Computed values

compound, space group, system, method, remark, result
sapphire (Al₂O₃), -, "Au-on-Al substitution (Au_Al), 1 in every 16 substituted", DFT (LDA), -, net spin moment of the cell 2 μB; largest spin moment on one atom 0.869 μB
lacunar spinel V4GaSe8, F-43m, "Fe substituting for V, 25% Fe", DFT-HSE06, -, net spin moment of the cell 4 μB; largest spin moment on one atom 2.957 μB
Na₂LaTlI₆, #146, "neutral vacancy on the I sublattice (V_I) (site 2 of 2), supercell size: 30 atoms", MS2, -, net spin moment of the cell 1 μB; largest spin moment on one atom 0.198 μB
B3 BeSe, -, "I-on-Se substitution (I_Se), dopant: I, 6.25%", DFT-PBEsol, doubtful, net spin moment of the cell 0.110 μB; largest spin moment on one atom 0.003 μB
AsNbO₄, #2, "neutral Nb self-interstitial (Nbᵢ), supercell size: 36 atoms", r²SCAN+D3(BJ), -, net spin moment of the cell 1 μB; largest spin moment on one atom 0.532 μB
BiTaO₄, #2, "Cd-on-Bi substitution (Cd_Bi) (site 1 of 2), 1 in every 4 substituted", DFT-PBEsol, "doubtful: the moment doesn't fit the electron count, so bands are partly filled on this k-mesh", net spin moment of the cell 0.633 μB; largest spin moment on one atom 0.100 μB
zinc blende ZnSe, -, "C-on-Se substitution (C_Se), 1 in every 16 substituted", r²SCAN+D3(BJ), "doubtful: the moment doesn't fit the electron count, so bands are partly filled on this k-mesh", net spin moment of the cell 0.889 μB; largest spin moment on one atom 0.283 μB
Cd2P2O7, P-1, "neutral P vacancy (site 1 of 2), 44-atom cell", DFT (LDA), -, net spin moment of the cell 1 μB; largest spin moment on one atom 0.382 μB
Mg2MnI6, -, "neutral Mg vacancy in a sheet, 36-atom cell", DFT-PBEsol, -, net spin moment of the cell 18 μB; largest spin moment on one atom 4.440 μB
Cd₃SSe₂, #9, "P-on-S substitution (P_S), 1 in every 6 substituted", DFT-PBEsol, doubtful, net spin moment of the cell 0.213 μB; largest spin moment on one atom 0.052 μB
Zn₄P₆N₁₂O, #217, "Sb-on-Zn substitution (Sb_Zn), 1 in every 8 substituted", r²SCAN+D3(BJ)-ATM, -, net spin moment of the cell 1 μB; largest spin moment on one atom 0.211 μB
FeCoPt₂, #8, "neutral vacancy on the Co sublattice (V_Co), supercell size: 36 atoms", DFT-PBEsol, doubtful, net spin moment of the cell 47.31 μB
BaMgBiF, #129, "Ag-on-Mg substitution (Ag_Mg), 1 in every 8 substituted", DD-r²SCANH, doubtful, net spin moment of the cell 1 μB
CsRbC₂, #62, "neutral vacancy on the Cs sublattice (V_Cs), supercell size: 32 atoms", DFT-r2SCAN, -, net spin moment of the cell 1 μB; largest spin moment on one atom 0.039 μB
Pb₄Hf₃TiO₁₂, #6, "Sb-on-Pb substitution (Sb_Pb) (site 3 of 3), 1 in every 8 substituted", r²SCAN+rVV10, -, net spin moment of the cell 1 μB; largest spin moment on one atom 0.553 μB
BaPbOsO₆, #149, "neutral Pb self-interstitial (Pbᵢ), supercell size: 27 atoms", DD-r²SCANH, -, net spin moment of the cell 2 μB; largest spin moment on one atom 0.526 μB